Simulation summary

Crystal; System; Theory; Remark; Base-10 logarithm of the high-pressure limiting rate constant (in s⁻¹) at 200 °C; Base-10 logarithm of the high-pressure limiting rate constant (in s⁻¹) at 300 °C; Base-10 logarithm of the high-pressure limiting rate constant (in s⁻¹) at 400 °C
gas-phase reaction SiMe3(OMe) → SiHMe3 + HCHO; -; transition-state theory on ωB97M-V//PBE0-D3(BJ); not checked against measurements; -22.1; -16.0; -11.7
gas-phase reaction Te(OMe)2 → TeH(OMe) + HCHO; -; transition-state theory on r2SCAN-D4//PBE0-D3(BJ); not checked against measurements; -4.8; -1.6; 0.6
gas-phase reaction Ti(OMe)3(OEt) → Ti(OH)(OMe)3 + C2H4; -; transition-state theory on CCSD(T)//PBE0-D3(BJ); not checked against measurements; -16.0; -10.7; -7.0
gas-phase reaction AlCl2(OEt) → AlHCl2 + MeCHO; -; transition-state theory on CCSD(T)//PBE0-D3(BJ); "not checked against measurements; the saddle lies below the separated products"; -4.1; -1.1; 1.1
gas-phase reaction GeH3(NHtBu) → GeH2 + tBuNH2; -; transition-state theory on ωB97M(2)//PBE0-D3(BJ); not checked against measurements; -12.3; -7.8; -4.6
gas-phase reaction GaH2(NHMe) → GaH + MeNH2; -; transition-state theory on ωB97M-V//PBE0-D3(BJ); not checked against measurements; -15.7; -10.6; -7.0
gas-phase reaction SiH3(NSi2H6) → SiH(NSi2H6) + H2; NSi2H6: disilylamido; transition-state theory on PBE0-D3(BJ); not checked against measurements; -13.3; -8.5; -5.1
gas-phase reaction InH2Cl → InH + HCl; -; transition-state theory on PBE0-D3(BJ); not checked against measurements; -5.4; -2.1; 0.3
the gas-phase reaction SiF3(NEt2) → SiHF3 + EtN=CHMe; -; transition-state theory on PBE0-D3(BJ); not checked against measurements; -18.9; -13.3; -9.4
the gas-phase reaction ZnMe(NEt2) → ZnMe(NHEt) + C2H4; -; transition-state theory on ωB97M(2)//PBE0-D3(BJ); not checked against measurements; -16.3; -11.0; -7.3
gas-phase reaction PH2(tBu) → PH3 + Me2C=CH2; -; transition-state theory on ωB97M(2)//PBE0-D3(BJ); not checked against measurements; -18.3; -12.6; -8.6
the gas-phase reaction GeCl3(NHEt) → GeCl3(NH2) + C2H4; -; transition-state theory on CCSD(T)//PBE0-D3(BJ); not checked against measurements; -19.9; -14.0; -9.8
gas-phase reaction Si(NEtMe)4 → SiH(NEtMe)3 + MeN=CHMe; -; transition-state theory on ωB97M(2)//PBE0-D3(BJ); not checked against measurements; -22.6; -16.4; -12.0
the gas-phase reaction Zr(NHEt)(NMe2)3 → ZrH(NMe2)3 + HN=CHMe; -; transition-state theory on ωB97M(2)//PBE0-D3(BJ); "not checked against measurements; the saddle lies below the separated products"; -5.6; -2.4; -0.1
the gas-phase reaction MgEt2 → MgHEt + C2H4; -; transition-state theory on ωB97M-V//PBE0-D3(BJ); not checked against measurements; -2.7; 0.0; 2.0
the gas-phase reaction GaH2(OtBu) → GaH + tBuOH; -; transition-state theory on CCSD(T)//PBE0-D3(BJ); not checked against measurements; -11.8; -7.4; -4.2
gas-phase reaction ZrCl3(NHEt) → ZrHCl3 + HN=CHMe; -; transition-state theory on r2SCAN-D4//PBE0-D3(BJ); "not checked against measurements; the saddle lies below the separated products"; -6.9; -2.5; 0.3
the gas-phase reaction Sc(NEtMe)3 → ScH(NEtMe)2 + MeN=CHMe; -; transition-state theory on ωB97M-V//PBE0-D3(BJ); "not checked against measurements; the saddle lies below the separated products"; 0.3; 3.7; 6.2
gas-phase reaction Ti(NMe2)3(NEt2) → Ti(NHEt)(NMe2)3 + C2H4; -; transition-state theory on ωB97M-V//PBE0-D3(BJ); not checked against measurements; -17.3; -12.0; -8.3
the gas-phase reaction GaH2(iBu) → GaH + isobutane; -; transition-state theory on ωB97M(2)//PBE0-D3(BJ); not checked against measurements; -16.6; -11.4; -7.6
gas-phase reaction IrHCl2 → IrCl + HCl; -; transition-state theory on PBE0-D3(BJ); "not checked against measurements; the saddle lies below the separated products; spin-orbit coupling is treated only roughly"; -11.0; -6.2; -2.9
gas-phase reaction AlCl2(OiPr) → AlHCl2 + Me2CO; -; transition-state theory on r2SCAN-D4//PBE0-D3(BJ); "not checked against measurements; the saddle lies below the separated products"; -0.5; 3.0; 5.0
gas-phase reaction P(NEtMe)3 → P(NHMe)(NEtMe)2 + C2H4; -; transition-state theory on r2SCAN-D4//PBE0-D3(BJ); not checked against measurements; -16.3; -11.2; -7.5
gas-phase reaction TeH(NHtBu) → Te + tBuNH2; -; transition-state theory on CCSD(T)//PBE0-D3(BJ); "not checked against measurements; the products need a change of spin"; -2.3; 0.4; 2.3